First-principles data

According to PET-OMat-S (machine-learned potential), Al₃Fe₅Mn (Fmm2, No. 42) has a mean atomic volume of 11.5 Å3/atom. According to rev-vdW-DF2, AuPd₂Ba (R3̄m, No. 166) (remark: doubtful: it includes the strain energy of another functional's geometry) has an enthalpy of formation of -0.49 eV/atom. According to rVV10, Pb₂TeBr₂ (R3̄m, No. 166) has a K_0 of 24 GPa. According to HSE06, PbCd₄S₄Se (R3m, No. 160) has an enthalpy of formation of -0.68 eV/atom. At the PBEsol level, Nb2W3Mo4 (P-3m1) shows an electronic density of states near the Fermi level (within about 0.2 eV) of 0.496 states/eV per atom. At the r²SCANh level, Hg₂Mg₂SeTe₃ (P4̄m2, No. 115) shows a computed lowest direct bandgap of 1.365 eV. According to PET-OMat-S (machine-learned potential), WO₃ (Pbcm, No. 57) (-1.5% [100] uniaxial strain) (remark: doubtful) has a strain energy of 6.047 meV per atom and a uniaxial stress σ (positive in tension) of -8.570 GPa. According to GLLB-SC, Cs2SeCl4Br2 (I4/mmm) (-1.5% biaxial strain in the (001) plane) has a computed band gap of 3.58 eV.